DFT results

According to HSE06, $\mathrm{Cu_{Pt}}$ (next to 4 Mn and 8 Pt) in tetragonal YMnPt$_6$ [P4/mmm, tetragonal] (1 out of 24) has an electronic DOS in a window of about ±0.4 eV centered on the Fermi energy of 0.493 states/eV per atom, a spin polarization near the Fermi level of -6.78 % and a maximum spin magnetic moment on a single atom of 4.411 Bohr magnetons.

At the HSE06 level, a (1 0 0)-oriented orthorhombic GaAl$_4$AsSb$_4$ surface [Imm2, orthorhombic] (slab thickness = 8.6 Å) shows an avg. NN distance r$_{NN}$ of 2.571 Å, an extent of the slab's atomic coordinates along the surface normal of 7.104 Å and a minimum distance between any two atoms of 2.427 Å.

At the r2SCAN level, a neutral Au vacancy (site 1 of 5) in BaCaAu10 [Pmmm] (24-atom cell) shows a mean outward relaxation of the nearest neighbours around the defect of -0.118 Å and a maximum displacement of a host atom from its unrelaxed position of 0.147 Å.

At the LDA level, the (001) surface of PtGeTe [P213] (15.6 Å film) (remark: doubtful: it includes the strain energy of another functional's geometry) shows an E$_{surf}$ of 0.97 J m-2.